DFT results

[LAK on r2SCAN geometries] a-InGaO (In:Ga = 1:1), O atom (bonded to 1 In and 2 Ga; 3.40 Å from the defect) at interstitial H (charge +1; as a hydroxyl; nearest metals In at 2.5 Å, In at 2.6 Å, In at 2.7 Å, Ga at 2.8 Å and Ga at 2.8 Å) (remark: such values missed their lab check; a learned potential made the glass; includes a lasting rearrangement of the glass): ¹⁷O quadrupole coupling C_Q (eQV_zz/h) = 3.94 MHz
[HSE06 on r2SCAN geometries] a-InGaO (In:Ga = 3:1), O atom (bonded to 3 In and 1 Ga at 1.85 to 2.60 Å), defect-free, melt-quenched sample 5 (remark: such values missed their lab check; a learned potential made the glass): ¹⁷O quadrupole coupling C_Q (eQV_zz/h) = 4.02 MHz
[HSE06 on r2SCAN geometries] amorphous In-Ga-Zn-O (In:Ga:Zn = 5:1:6), O atom (bonded to 1 In, 1 Ga and 1 Zn; 2.97 Å from the defect) at an O vacancy with one H 2.1 Å away (charge -1; as H on metal; the missing O was bonded to 2 In and 2 Zn; the metals nearest to the vacant site are In at 1.4 Å, Zn at 2.2 Å, Zn at 2.6 Å, Zn at 2.7 Å and In at 2.7 Å) (remark: such values missed their lab check; a learned potential made the glass; the structure isn't a minimum in HSE06; it may ionize in a larger cell; metals trap two of the electrons, and in HSE06 such forms are almost never as stable as charge +1): ¹⁷O quadrupole coupling C_Q (eQV_zz/h) = 3.96 MHz
[HSE06 on r2SCAN geometries] a-GaZnO (Ga:Zn = 1:1), O atom (bonded to 1 Ga and 3 Zn at 1.86 to 2.04 Å), defect-free, melt-quenched sample 8 (remark: such values missed their lab check; a learned potential made the glass): ¹⁷O quadrupole coupling C_Q (eQV_zz/h) = -2.97 MHz